1. formation of rearranged SnCl2(OCH2CF3)⁺ from SnCl3(OCH2CF3)⁺ by Cl-atom loss in the gas phase: ωB97M-V//ωB97X-D3(BJ) (remark: not checked against measurements) fragmentation energy at 0 K 1.24 eV
2. gaseous ZrH2⁺, doublet, cation of: zirconium dihydride: ωB97X-D3(BJ) Zr–H distance (center to ligand) 1.799 Å, H–Zr–H interatomic angle 113 degrees
3. N dangling bond (backed by two Si) near the interface of SiO2 on Si3N4 (model 2), 1.2 Å into the a-Si3N4 from interface 2: DFT-r2SCAN (remark: one site in one model; one charge is only metastable; the glass itself may hold the carrier; the same calculation in HSE06 missed its lab check) +1/0 CTL referenced to the VBM of amorphous Si3N4 -0.63 eV
4. gas-phase reaction SiCl3OCH3 → SiHCl3 + HCHO: optB88-vdW//PBE0-D3(BJ) (remark: the same calculation in ωB97M-V missed its lab check on main-group barriers) ΔH‡ at 298 K for one step 312.5 kJ/mol